DFT results

orthorhombic Rb2AuAlC6 [Pmm2] by DD-r2SCANH with spin-orbit coupling -> calculated band gap 4.69 eV